Calculated properties

According to DFT-PBEsol, the Ru$_6$Hf$_2$C (111) surface [Fm$\bar{3}$m] (4.6-Å-thick slab) has a γ$_{surf}$ of 2.8 J/m².
According to optB88-vdW, the AlNiRuMg (110) surface [F$\bar{4}$3m] (16.8-Å-thick slab) (remark: doubtful: it includes the strain energy of another functional's geometry) has a γ$_{surf}$ of 2.0 J/m².
According to PET-OMat-S (machine-learned potential), the Sn$_4$AuNi (101) surface [P4/mmm] (7.4-Å-thick slab) has a γ$_{surf}$ of 0.4 J/m².
At the SevenNet-0 (machine-learned potential) level, the Hf$_2$Y$_2$N$_3$ (001) surface [C2/m] (5.5-Å-thick slab) shows a γ$_{surf}$ of 1.0 J/m².
According to TM, the (100) surface of La2Pd2Sn [P4/mbm] (7.8 Å film) (remark: doubtful: it includes the strain energy of another functional's geometry) has a γ$_{surf}$ of 1.3 J/m².
According to PBEsol+SOC, the (111) surface of L12 Pt3In [Pm-3m] (9.2 Å film) (remark: doubtful: it includes the strain energy of another functional's geometry) has a γ$_{surf}$ of 1.6 J/m².
According to DFT-PBEsol, the Al$_4$PtSi (10$\bar{1}$0) surface [R$\bar{3}$m] (4.9-Å-thick slab) has a γ$_{surf}$ of 1.3 J/m².
According to hybrid DFT (HSE06), the (100) surface of Ti2Co2Pd [P4/mbm] (13.5 Å film) (remark: doubtful: it includes the strain energy of another functional's geometry) has a γ$_{surf}$ of 2.2 J/m².